Simulation summary

amorphous InGaZnO4 of low density (4.75 g/cm³), O atom (bonded to 4 Zn at 1.95 to 2.03 Å), defect-free, quenched sample 2 | LAK on r²SCAN geometries (remark: such values missed their lab check; a learned potential made the glass) | C_Q(¹⁷O): 2.87 MHz
amorphous In-Ga-Zn oxide (In:Ga:Zn = 3:1:2), O atom (neighbours Zn at 1.94 Å (which has 4 O), In at 2.16 Å (7 O), In at 2.20 Å (6 O), In at 2.20 Å (7 O); 3.12 Å from the defect) at an O vacancy holding one H (charge +1; as H on metal; the missing O was bonded to 2 In, 1 Ga and 1 Zn; nearest metals Zn at 1.8 Å, In at 2.0 Å, In at 2.1 Å, Ga at 2.8 Å and Ga at 3.5 Å) | HSE06 on r²SCAN geometries (remark: such values missed their lab check; a learned potential made the glass) | C_Q(¹⁷O): 1.24 MHz | EFG asymmetry parameter η: 0.35